Calculated properties

dissociation of adsorbed TaBr into adsorbed Ta and Br on Al-terminated Al3Ta(110) precovered with 6.5 Al per nm² (slab area 1.4 × 10⁻¹⁴ cm² per cell) was studied in harmonic transition-state theory on RPBE//rev-vdW-DF2 (remark: an adsorbed state may be short-lived; the barrier may be too high, as the path starts above the reactants' lowest state; the surface itself rearranges), where its log10(k_rev/s⁻¹) at 300 °C, per site at unit coverages equals 10.6.
Within PBEsol ΔSCF on r2SCAN+rVV10 geometries, a C atom (bonded to 3 H and O; C-O 1.42 Å; one of 2 alike) of intact adsorbed Al(OMe)3 on bare Cu(111) (coverage 1.14 per nm²) (remark: not checked against measurements) is found to have a core-level C 1s binding-energy shift (relative to C bonded to 3 H and O in gaseous Al(OMe)3, after adding the adsorbate-free surface's work function) of -1.59 eV.
A substitutional sulfur impurity at the nitrogen site paired with a substitutional magnesium impurity at the aluminum site in wurtzite aluminium nitride (global-minimum configuration found for each charge state) was studied in r2SCAN (remark: not checked against measurements), where its defect relaxation volume for q = 0 equals 16.2 Å³, its slope of the defect formation energy versus biaxial strain in the (001) plane (tensile positive) for charge state 0 equals -367 meV/% and its ∂E_form/∂ε for [100] uniaxial loading with free lateral relaxation, tensile strain positive, charge 0 equals -131 meV/%.
Within LAK with a full core hole on r2SCAN geometries, an O atom (neighbours Zn at 2.01 Å (which has 4 O), Ga at 2.02 Å (3 O), In at 2.21 Å (5 O), In at 2.21 Å (4 O); 2.51 Å from the defect) at an O vacancy (charge 0; the missing O was bonded to 2 In and 1 Ga; nearest metals Ga at 1.4 Å, In at 1.7 Å, In at 2.3 Å, Ga at 3.3 Å and Zn at 3.8 Å) in amorphous InGaZnO4 with a low mass density of 4.75 g cm⁻³ (broadening width 1 eV, energies corrected to reproduce the experimental peak in ZnO) (remark: not checked against measurements; a learned potential made the glass) is found to have an O K-edge XANES peak height (absolute cross section, peak 1 of 4) of 0.89 Mb, an O K-edge absorption cross section at the 2nd of 4 peaks of 0.83 Mb, an oxygen K-edge X-ray absorption cross section at peak 3 of 4 of 0.42 Mb and a σ_peak (O K-edge, peak 4 of 4) of 0.40 Mb.
the H-decorated V_C near the SiO2/polar-face 4H-SiC interface (depth 3.8 Å in the 4H-SiC, SiO2 on Si-face (0001), interface 1) was studied in TASK (remark: one site in one model; shallow levels aren't counted; the passivant doesn't stay bonded at the defect), where its stable charge state at the VBM of 4H-SiC equals 3 e and its most stable charge state when E_F lies at the CBM of 4H-SiC equals -1 e.
The etch step (*NH)SiF2(CH3) + HF(g) + H2O(g) → *NH2 + H2O(g) + SiF3(CH3)(g) (HF breaking the last Si-N back bond, with H2O as the proton's relay) on SiO2(101) surface in the α-cristobalite phase with a silanol number of 4.9 OH/nm² (single silanols) (simulation box with 1.63 nm² in-plane area) was studied in r2SCAN+rVV10, where its interatomic distance between the newly bonded N and H atoms in the product equals 1.01 Å.
A substitutional lithium impurity at the zirconium site in monoclinic zirconium oxide (charge -2, spin 1/2, about C1 symmetry, nucleus: Zr with 7 O at 2.03 to 2.25 Å, 2.17 Å from the atom with the most spin) was studied in PBEsol on HSE06 geometries (remark: this charge is never the stable one), where its integrated spin magnetization in the atom's Voronoi volume equals -0.014 electrons.
polar orthorhombic (Pca21) ZrO2 with Mg on 6.25% of the cation sites and compensating vacancies on 3.12% of the O sites ((001)-oriented film at 0% epitaxial strain, biaxial, one Zr30Mg2O62 special quasirandom structure, uniform switching through the Pbcm phase, oxygen ions passing through the cation planes) was studied in r2SCAN+rVV10 (remark: the polar phase is strongly distorted; includes an atom's hop to another site), where its anion switching displacement relative to the cations (mean) equals 0.808 Å and its path-averaged dynamical charge of the anion equals -2.00 e.